* cubic BN, interstitial O diffusion, path: the lowest for long-range travel, charge 0: r²SCAN (remark: not checked against measurements) E_mig 2.17 eV, migration volume (positive if pressure raises the barrier) 1.3 Å³, strain derivative of the migration barrier for biaxial strain in the (001) plane (tensile positive), minimum over orientations -93 meV/%, maximum ∂Em/∂ε_biax over orientations, (001) plane, tensile strain positive 32 meV/%, smallest signed change in migration barrier per unit tensile strain over all orientations, uniaxial stress along [110] -169 meV/%, upper limit over orientations of the slope of hopping barrier versus tensile strain, uniaxial loading along [110] 201 meV/%
* MoCp(CO)2(NO) adsorbed on Mo(321): RPBE//rev-vdW-DF2 (remark: the same calculation in rev-vdW-DF2 missed its lab check) adsorbate binding energy (negative = attractive) -3.28 eV, ΔE_form, energy zero set by solid Mo and CH₄, H₂O, NH₃ and H₂ gases 9.22 eV